An O atom (bonded to 2 Ga and 1 Zn; 2.81 Å from the defect) at an O vacancy holding one H (charge -1; as H on metal; the missing O was bonded to 2 Ga and 1 Zn; nearest metals Ga at 2.0 Å, Ga at 2.2 Å, In at 2.6 Å, Zn at 2.6 Å and Ga at 3.3 Å) in amorphous InGaZnO4 of low density (5.24 g/cm³) was studied in HSE06 on r2SCAN geometries (remark: such values missed their lab check; a learned potential made the glass; it may ionize in a larger cell; metals trap two of the electrons, and in HSE06 such forms are almost never as stable as charge +1), where its ¹⁷O NMR quadrupolar coupling parameter C_Q equals 5.74 MHz.